Formula & Symmetry & System & Theory & Result & measured \\
\hline
In$_{2}$GaAlP$_{4}$ & I$\bar{4}$, tetragonal & - & HSE & computed band gap 2.3 eV & Al0.25Ga0.25In0.5P (alloy, F-43m): band gap = 2.25 eV (disordered alloy, at direct-indirect crossover composition) \\
marcasite iron disulphide & Pnnm, orthorhombic & at 4 GPa & WC & computed smallest direct gap 1.190 eV & - \\
Cd8SSe7 & P3m1 & - & PET-OMAD-S (machine-learned potential) & formation energy -0.6 eV/atom & - \\
TaNb$_{3}$RuN$_{5}$ & P3m1, trigonal & - & HSE & computed band gap 0.0 eV & - \\